hexagonal tungsten carbide (WC) [P6̄m2, No. 187], Na on the W site, chemical potentials bounded by the elemental phases or spontaneous vacancy formation, competing compounds not considered by r2SCAN (remark: not checked against measurements; may not be converged with the cell's size) => dissolution energy of Na from bulk Na (W-rich) 6.42 eV, dissolution energy of Na from bulk Na (C-rich) 5.96 eV
clean tungsten (110) surface, tetrakis(dimethylamido)hafnium adsorbed on a full inhibitor layer of ethanol (bound by EtOH → C2H5O* + ½ H2; 6.7 per nm²), less one molecule per cell,, 1.48 nm² surface unit cell by r2SCAN+rVV10 (remark: not checked against measurements; the reference layer relaxed to a lower form) => molecular adsorption energy, E(surface + molecule) − E(surface) − E(molecule) -0.71 eV
Rb + Pt system (two neutral atoms in free space), most stable electronic state found, E = 0 for the dissociated atoms by scalar-relativistic CCSD(T) (remark: not checked against measurements; lacks spin-orbit coupling, which matters here) => V(r = 1.8 Å) 3.803 eV, V(r = 2 Å) 0.072 eV, V(r = 2.2 Å) -1.309 eV
diamond cubic silicon, interstitial Sc atom, charge 0, spin 3/2, about Td symmetry, nucleus: Sc with 10 Si at 2.50 to 2.79 Å, part of the defect and with the most spin by HSE06 (remark: transition-metal guests' couplings missed their lab check; the ground state is unsure; sensitive to the k-mesh; the orbital term is left out, and may be large) => isotropic ⁴⁵Sc hyperfine coupling constant A_iso -13.0 MHz, anisotropic hyperfine constant b of ⁴⁵Sc (A∥ = a + 2b) 0.00 MHz